Computed values

According to r2SCAN+SOC, C4HfNb2V (I4/mmm, tetragonal) (remark: doubtful: it includes the strain energy of another functional's geometry) has a ΔE_f of -0.71 eV per atom.
At the DFT (PBEsol) level, Cu4Ni2Sc (I4/mmm, tetragonal) shows a ΔE_f of -0.15 eV per atom.
According to mBEEF, Ta4CrMn (Amm2) (remark: doubtful: it includes the strain energy of another functional's geometry) has a ΔE_f of 0.06 eV per atom.
According to PET-MAD-S 1.6 (machine-learned potential), K4P2Zn (R-3m, rhombohedral) has a ΔE_f of -0.54 eV per atom.
According to DFT (PBEsol), Ge3Ir4SiZr4 (Pm, monoclinic) has a ΔE_f of -1.00 eV per atom.
At the MS-PBEl level, Mo2SeTe3 (P2/m, monoclinic) (remark: doubtful: it includes the strain energy of another functional's geometry) shows a ΔE_f of -0.35 eV per atom.
At the MACE-MPA-0 (machine-learned potential) level, Sr3PbCu2O6 (C2) shows a ΔE_f of -1.91 eV per atom.
According to DFT-LDA, HgPb3Te4 (Pm-3m) has a ΔE_f of -0.29 eV per atom.
According to PET-OMAD-S (machine-learned potential), Sc2Te3 (Fddd, orthorhombic) has a ΔE_f of -1.24 eV per atom.
At the r2SCAN meta-GGA level, Ag2Ir2Ni3Pt9 (I4/mmm, tetragonal) (remark: doubtful) shows a ΔE_f of 0.01 eV per atom.
At the r2SCAN+SOC level, Mg2TaN3 (C2/c) (remark: doubtful: it includes the strain energy of another functional's geometry) shows a ΔE_f of -1.32 eV per atom.
At the DFT-LDA level, Bi4SSeTe (P21/m, monoclinic) (remark: doubtful: it includes the strain energy of another functional's geometry) shows a ΔE_f of -0.23 eV per atom.
According to DFT (PBEsol), alpha-O2Pb has a ΔE_f of -0.88 eV per atom. In the lab, O2Pb (Pbcn) shows a formation enthalpy of -0.91817 eV/atom (α, orthorhombic, 298 K).
At the r2SCAN meta-GGA level, Ag6Cu2Ti (Immm, orthorhombic) shows a ΔE_f of 0.15 eV per atom.
At the HSE06 hybrid DFT level, Hf3Pd2Ru (P4/mmm, tetragonal) (remark: doubtful: it includes the strain energy of another functional's geometry) shows a ΔE_f of -0.79 eV per atom.
According to rev-vdW-DF2, CuLi2Sn2 (I41/amd, tetragonal) (remark: doubtful: it includes the strain energy of another functional's geometry) has a ΔE_f of -0.33 eV per atom.